Computed values

Q: What does r²SCAN give for Sb on the Al site in α-aluminum(III) oxide (R-3c, no. 167) (charge -2, atom: Sb with 3 O at 2.10 Å, part of the defect)?
A: The Bader charge of Sb (ground state) is 0.75 e.

Task: estimate the optB88-vdW//rev-vdW-DF2 result for the reaction SiH2I2* → SiHI2* + H* on Si-terminated CoSi2(111) precovered with 4.0 (Cp) per nm² (1.49 nm² cell) (remark: the same calculation in rev-vdW-DF2 missed its lab check on clean surfaces' barriers; the clean surface's cell may differ in width; the clean surface's value is doubtful).
Answer: energy of the transition state less that on the clean surface, both relative to the gas 0.56 eV

Q: What does r²SCAN+rVV10 give for the reaction N-H* + Hf(NMe2)4 → N-Hf(NMe2)3* + HNMe2 (Hf(NMe2)4 = tetrakis(dimethylamido)hafnium) at a full inhibitor layer of acetic acid (bound by AcOH + NH2* → C2H3O2* + NH3; 4.3 per nm²), less one molecule per cell, on amorphous Si3N4 with 4.3 NH2 and 4.3 NH per nm² (1.16 nm² cell) (remark: not checked against measurements; its edge-sharing tetrahedra may be unusually reactive; one patch of a glass that a learned potential made; the slab has a lower form)?
A: The transition-state energy (relative to the separated reactants) is 0.06 eV, the activation barrier (from the adsorbed state) is 1.21 eV, the shift of the transition-state energy by the inhibitor (inhibited less uninhibited surface, each at its best site) is 0.97 eV, the reaction energy (from the separated reactants to the adsorbed products) is -1.08 eV and the reaction energy (from the separated reactants to the separated products) is -0.85 eV.

Task: estimate the rev-vdW-DF2 result for F adatom on Si-terminated NiSi2(111).
Answer: zero-point energy change on adsorption 0.05 eV, net Bader charge on the adsorbate -0.86 e, work function change on adsorption (one adsorbate per 1.15 nm²) 0.24 eV and highest harmonic wavenumber of the adsorbate 614 cm-1

Q: What does r²SCAN-D4//ωB97X-D3(BJ) give for the gas-phase dissociation AsCl2(NEtMe) → AsCl(NEtMe) + Cl (remark: not checked against measurements)?
A: The bond dissociation energy at 0 K is 3.33 eV.

Task: estimate the PBEsol (partly with r²SCAN force constants) + T-matrix and Boltzmann transport result for Pd on the C site in zinc-blende carborundum (charge +2, no free-carrier scattering, 1e20 defects/cm³, 300 K, relaxation-time approximation) (remark: the same calculation in r2SCAN missed its lab check on dopants that give free carriers; the defect's scattering is probably a little low; may not be converged in the phonon mesh; from a small supercell, whose images affect the defect strongly).
Answer: phonon frequency (below which 50% of the heat is carried) 4.8 THz and phonon mean free path (below which 50% of the heat is carried) 260 nm

Task: estimate the r²SCAN result for N at an interstitial site in iridium (Fm-3m, no. 225) (most stable site, N next to 4 Ir, N taken from N2 gas) (remark: this method missed its lab check on heats of solution).
Answer: solution energy (without zero-point energy) 2.95 eV and solution energy (with zero-point energy) 3.01 eV

Task: estimate the r²SCAN result for an In atom (with a share of the trapped electrons; neighbours O at 2.14, 2.18 and 2.31 Å; nearest metal Ga at 2.70 Å; 3.66 Å from the defect) at interstitial H (charge -1; as a hydroxyl; nearest metals In at 2.6 Å, In at 2.8 Å, Ga at 2.9 Å, Ga at 3.0 Å and Ga at 3.4 Å) in amorphous In-Ga oxide (In:Ga = 1:2) (remark: a learned potential made the glass; metals trap two of the electrons, and in HSE06 such forms are almost never as stable as charge +1).
Answer: gain of s electrons in the atom's sphere (relative to the same atom without the defect) 0.17

Q: What does PBE0-D3(BJ)//ωB97X-D3(BJ) give for the gas-phase ion-pair formation e⁻ + TiF(NMe2) → TiF⁺ + NMe2⁻ + e⁻ (remark: not checked against measurements)?
A: The thermochemical threshold energy at 0 K is 10.03 eV.

Task: estimate the ωB97X-D3(BJ) result for the pre-reactive complex for gas-phase ligand exchange between Si(OCH3)4 and BH3 to form SiH(OCH3)3 and BH2OCH3 (singlet).
Answer: entropy at 298 K and 1 bar relative to the separated reactants -149.4 J/(mol K) and total Hirshfeld charge on the first reactant's atoms 0.33 e

Q: What does PBE0-D3(BJ)//ωB97X-D3(BJ) give for gaseous AlMe2(NHMe) (name: dimethyl(methylamido)aluminium) (remark: not checked against measurements)?
A: The adiabatic ionization energy is 8.07 eV.

Task: estimate the PBEsol ΔSCF on r²SCAN+rVV10 geometries result for a surface O atom (bonded to Si, and to Mg of the adsorbate; 2.0 Å below the adsorbate-free surface's top heavy atom) beside the adsorbed product of the step O-H* + O-Mg(C5H5)* → (O)2Mg* + CpH (earlier: MgCp2 binds at O-H and loses Cp as CpH) on amorphous SiO2 with 4.1 OH per nm² (coverage 0.69 per nm²) (remark: its lab check passed, but had no case like this; one small patch, and a learned potential made the glass; the surface is metastable, as it has a lower form; the product may have lower forms).
Answer: core-level O 1s binding energy (from the vacuum level of the adsorbate-free surface, calibrated to one measured line) 535.99 eV and core-level O 1s binding-energy shift (relative to the substrate's own line) -2.17 eV